First-principles data

lithium iron nitride (Li11Fe4N8) in C2
functional: r²SCAN
heat of formation: -0.52 eV/atom

Ti2La2Sb2O3 in I4/mmm
functional: r²SCAN
heat of formation: -2.45 eV/atom

Nb9Se in C2/m
functional: r²SCAN
heat of formation: -0.12 eV/atom

Ti-Co-Be compound TiCoBe2 in R-3m
functional: r²SCAN
heat of formation: -0.25 eV/atom

cesium potassium thallium phosphide (Cs2K4TlP3) in P1
functional: r2SCAN+rVV10
heat of formation: -0.39 eV/atom

K-Pt-Zn compound K2Pt2Zn in Ibam
functional: GGA-PBE
heat of formation: 0.03 eV/atom

chromium ruthenium oxide (CrRu2O6) in P42/mnm
functional: r2SCAN+U
heat of formation: -1.57 eV/atom

Sr2Hf2Ta2O11 in C2/c
functional: HSE
heat of formation: -3.30 eV/atom

Na6Cd2S5 in Imm2
functional: r²SCAN
heat of formation: -1.12 eV/atom

BaSn(BO3)2 in R-3
functional: r²SCAN
heat of formation: -2.61 eV/atom

ordered AuBr0.75Cl0.25 in Cmm2
functional: r2SCAN+D4
heat of formation: -0.17 eV/atom

Ru2Ir2Zn in P-3m1
functional: r²SCAN
heat of formation: -0.10 eV/atom